Calculations on Ca2WInO6 in No. 225 with SCAN (remark: doubtful: the average over energy may be far from the value at the Fermi level itself, and can even change the other way) yield a density of states N(E) averaged over approximately EF ± 0.2 eV of 0.730 states/eV per atom. With LDA, we obtain for zinc-blende CaAs a density of states N(E) averaged over approximately EF ± 0.2 eV of 3.674 states/eV per atom, a Fermi-surface average of vF of 0.728 10⁵ m/s and a relative total energy (P-62m phase taken as zero) of 924.7 meV per atom. With r²SCAN, we obtain for Nb5Pb in No. 65 a density of states N(E) averaged over approximately EF ± 0.2 eV of 0.786 states/eV per atom. With PBEsol, we obtain for MnPt2Co3 in C2/m (remark: doubtful) a density of states N(E) averaged over approximately EF ± 0.2 eV of 1.548 states/eV per atom and a spin polarization P close to the Fermi level of -22.89 %. With AM05, we obtain for Nb2Mn in No. 139 a density of states N(E) averaged over approximately EF ± 0.2 eV of 0.541 states/eV per atom and a Fermi-surface average of vF of 5.662 10⁵ m/s. With rev-vdW-DF2, we obtain for FeSi-type CrGe (+0.75% uniaxial strain along [111]) a density of states N(E) averaged over approximately EF ± 0.2 eV of 1.007 states/eV per atom, a spin polarization P close to the Fermi level of 26.91 % and a maximum atom-resolved spin moment of 0.776 Bohr magnetons. Calculations on Rh3IrAl4 in No. 123 (+1% biaxial strain in the (110) plane) with TM yield a density of states N(E) averaged over approximately EF ± 0.2 eV of 0.294 states/eV per atom. With PBEsol, we obtain for Co5Ni3Pt2 in No. 38 (+6.75% shear strain between [010] and [001]) a density of states N(E) averaged over approximately EF ± 0.2 eV of 1.031 states/eV per atom, a spin polarization P close to the Fermi level of -67.75 %, a maximum atom-resolved spin moment of 1.815 Bohr magnetons, a ΔE vs. the undeformed cell of 18.00 meV per atom and a σ_shear of 7.323 GPa. Calculations on CuAl2-type FeGe2 (+1% uniaxial strain along [100]) with PBEsol (remark: doubtful: the average over energy may be far from the value at the Fermi level itself, and can even change the other way) yield a density of states N(E) averaged over approximately EF ± 0.2 eV of 0.483 states/eV per atom. Calculations on Cr4BC in I422 with PBEsol yield a density of states N(E) averaged over approximately EF ± 0.2 eV of 0.845 states/eV per atom. Calculations on Mo2Co5Rh in No. 38 with r²SCAN yield a density of states N(E) averaged over approximately EF ± 0.2 eV of 0.665 states/eV per atom, a spin polarization P close to the Fermi level of 21.01 % and a maximum atom-resolved spin moment of 0.952 Bohr magnetons. With r²SCAN, we obtain for Sc5SnTe4 in No. 87 a density of states N(E) averaged over approximately EF ± 0.2 eV of 0.606 states/eV per atom. Calculations on Ni3Si in Pm-3m (-1% biaxial strain in the (110) plane) with MS-PBEl yield a density of states N(E) averaged over approximately EF ± 0.2 eV of 0.542 states/eV per atom, a Fermi-surface average of vF of 1.639 10⁵ m/s, a ΔE vs. the undeformed cell of 2.975 meV per atom and an average in-plane stress (tensile positive) of -4.748 GPa. With PBEsol, we obtain for Y2ZrO2 in No. 139 (on the lattice of La2ZrO2) a density of states N(E) averaged over approximately EF ± 0.2 eV of 1.060 states/eV per atom. With BEEF-vdW, we obtain for ordered SrIn0.75Al0.25 in No. 25 (+2.4% shear strain between [100] and [001]) a density of states N(E) averaged over approximately EF ± 0.2 eV of 0.574 states/eV per atom, a ΔE vs. the undeformed cell of 0.606 meV per atom and a σ_shear of 0.222 GPa. With r²SCAN, we obtain for Hf2NbSi2Ge in No. 65 (remark: doubtful) a density of states N(E) averaged over approximately EF ± 0.2 eV of 0.451 states/eV per atom. Calculations on Na2CuSbS4 in Amm2 (+3% biaxial strain in the (001) plane, other dimensions held) with vdW-DF2 (remark: doubtful) yield a density of states N(E) averaged over approximately EF ± 0.2 eV of 0.769 states/eV per atom. With HSE06, we obtain for WIrCu4 in No. 216 a density of states N(E) averaged over approximately EF ± 0.2 eV of 0.439 states/eV per atom. Calculations on Heusler TiRu2Al in No. 225 with PBEsol+SOC yield a density of states N(E) averaged over approximately EF ± 0.2 eV of 0.914 states/eV per atom and a Fermi-surface average of vF of 3.289 10⁵ m/s. With r²SCAN, we obtain for Fe3Ir4 in No. 139 a density of states N(E) averaged over approximately EF ± 0.2 eV of 0.868 states/eV per atom, a spin polarization P close to the Fermi level of -6.09 % and a maximum atom-resolved spin moment of 2.883 Bohr magnetons. Calculations on GeSiC in No. 46 (at 3 GPa) with SOGGA yield a density of states N(E) averaged over approximately EF ± 0.2 eV of 0.365 states/eV per atom. Calculations on SrScAg2Ga2 in No. 164 (+1.5% uniaxial strain along [0001]) with PBEsol yield a density of states N(E) averaged over approximately EF ± 0.2 eV of 0.523 states/eV per atom, a ΔE vs. the undeformed cell of 1.266 meV per atom and a uniaxial stress (+ tensile, − compressive) of 1.255 GPa. Calculations on hcp Al in P63/mmc (+3.6% shear strain between [0001] and [11-20]) with BEEF-vdW yield a density of states N(E) averaged over approximately EF ± 0.2 eV of 0.421 states/eV per atom and a Fermi-surface average of vF of 14.41 10⁵ m/s. With PBEsol, we obtain for InGaNSb in Pmmm a density of states N(E) averaged over approximately EF ± 0.2 eV of 0.560 states/eV per atom and a Fermi-surface average of vF of 6.363 10⁵ m/s. With rSCAN, we obtain for BaAlBr6 in No. 225 (at 1.5 GPa) a density of states N(E) averaged over approximately EF ± 0.2 eV of 1.212 states/eV per atom. With PBEsol+SOC, we obtain for NpAu2Ge2 in No. 139 (+0.75% uniaxial strain along [100]) (remark: not the ground state) a density of states N(E) averaged over approximately EF ± 0.2 eV of 1.538 states/eV per atom, a maximum atom-resolved spin moment of 3.505 Bohr magnetons and a largest magnitude of the atomic orbital moment μL of 3.844 Bohr magnetons. With HSE12s, we obtain for CeV2 in No. 191 a density of states N(E) averaged over approximately EF ± 0.2 eV of 1.199 states/eV per atom and a Fermi-surface average of vF of 3.128 10⁵ m/s. With PBEsol, we obtain for MgLa2CoC in No. 123 (at 4 GPa) a density of states N(E) averaged over approximately EF ± 0.2 eV of 0.703 states/eV per atom. Calculations on WZnAl2 in No. 119 with r²SCAN yield a density of states N(E) averaged over approximately EF ± 0.2 eV of 0.117 states/eV per atom and a relative total energy (I4/mmm phase taken as zero) of 32.56 meV per atom. With HSEsol, we obtain for MnCo2Tl3 in P4/mmm a density of states N(E) averaged over approximately EF ± 0.2 eV of 0.341 states/eV per atom, a spin polarization P close to the Fermi level of -11.72 % and a maximum atom-resolved spin moment of 4.632 Bohr magnetons. Calculations on Ti2Ta2Nb2C3 in No. 12 (+1.5% uniaxial strain along [100]) with optB88-vdW yield a density of states N(E) averaged over approximately EF ± 0.2 eV of 0.662 states/eV per atom. Calculations on IrRh6In in No. 123 (+3% uniaxial strain along [001], other dimensions held) with PBEsol yield a density of states N(E) averaged over approximately EF ± 0.2 eV of 0.934 states/eV per atom, a ΔE vs. the undeformed cell of 13.67 meV per atom and a uniaxial stress (+ tensile, − compressive) of 10.17 GPa.